First-principles data

1. Ga₅YZn (space group P4/mmm): HISS computed band gap 0.0 eV
2. C₄Ti₃W (space group Amm2): PET-OMAD-S (machine-learned potential) volume 13 Å³/atom
3. BiNbO₆Pb₂ (space group C2/m): r2SCAN meta-GGA volume 15 Å³/atom
4. AgLiCdO2 (space group P3m1): MS-PBEl density of states within about 0.2 eV of the Fermi level 0.469 states/eV per atom
5. SnO (space group Pmn21), -1% biaxial strain in the (001) plane: DD-r2SCANH computed smallest direct gap 3.076 eV; vs experiment: unstrained SnO (P4/nmm): smallest direct gap = 2.27 eV
6. La₃LuO₆ (space group P3m1): HSE06 hybrid DFT lattice constant a 3.844 Å, lattice constant c 12.08 Å, density 7.387 g/cm³, mean distance to the nearest neighbour 2.351 Å, shortest distance from Lu to its first shell of neighbours 2.164 Å, longest distance from Lu to its first shell of neighbours 2.260 Å
7. AlCuRh₂ (space group P4/mmm): DFT-LDA density of states within about 0.2 eV of the Fermi level 1.006 states/eV per atom, mean Fermi velocity 2.828 10⁵ m/s
8. AlGaHf (space group Imma): GGA-PBEsol volume 17 Å³/atom
9. AsCaCdH (space group P6₃mc), uniaxially strained by +0.5% along [11-20]: GAM (remark: without LO-TO splitting) highest zone-center phonon frequency 1201 cm-1
10. CoGaSn (space group F-43m): GGA-PBEsol formation energy -0.2 eV/atom
11. AgAu₂LaPd₂ (space group Imm2): HSE06 hybrid DFT density of states within about 0.4 eV of the Fermi level 0.202 states/eV per atom
12. Sr2AlNbO6 (space group Fm-3m), +2% biaxial strain in the (111) plane: rSCAN computed smallest direct gap 3.329 eV
13. MgS₄Zn₃ (space group C2/m): HSE06 hybrid DFT density 4.338 g/cm³, mean distance to the nearest neighbour 2.514 Å, lattice constant a 11.99 Å, lattice constant b 3.619 Å, lattice constant c 6.253 Å, β of the conventional cell 100.2 °
14. CaGe₂Se₄Sr (space group P2/m), biaxial ε_∥ = -1.2%, (001) plane: r2SCAN meta-GGA longest distance from Ca to its first shell of neighbours 2.979 Å, strain normal to the (001) plane 1.008 %
15. H₃LiMg (space group R3c), shear strain of +1.5% between the [11-20] and [1-100] directions: GGA-PBEsol static dielectric constant 11
16. NbS₆V₂ (space group R-3): PBEsol+DMFT largest lasting moment of a d shell in the paramagnet 0.712 μB, largest instantaneous moment of a d shell 1.919 μB, mass enhancement of the quasiparticles 1.580
17. AgCuMo₆ (space group Pm-3): BEEF-vdW formation energy 0.3 eV/atom
18. As₂LaO₈Sb (space group I-4): HSE06+BSE refractive index at 589 nm with excitons 2.223
19. GaIrV (space group I4mm): MACE-MPA-0 (machine-learned potential) shear modulus (Hill average) 84.90 GPa, Young's modulus (Hill average) 220.2 GPa, elastic constant C11 331.1 GPa, elastic constant C12 135.7 GPa, elastic constant C13 125.1 GPa, elastic constant C33 224.8 GPa
20. HfCo2B2 (space group I4/mmm): GGA-PBEsol (remark: without LO-TO splitting) highest zone-center phonon frequency 587 cm-1
21. ScGaAlN3 (space group Imm2), -1% biaxial strain in the (001) plane: r2SCAN meta-GGA computed smallest direct gap 2.363 eV
22. Ba2Cu3AgO4 (space group C2/m), -1% uniaxial strain along [010]: PET-OMAD-S (machine-learned potential) volume 17 Å³/atom
23. NiAgBi2 (space group P-3m1): HSE06 hybrid DFT density of states within about 0.4 eV of the Fermi level 0.316 states/eV per atom, highest zone-centre vibration of the computed cell 168.1 cm⁻¹
24. CdMgSe₆Zn₄ (space group Pmm2): r2SCAN meta-GGA hole mass (harmonic mean over directions) 0.358 m_e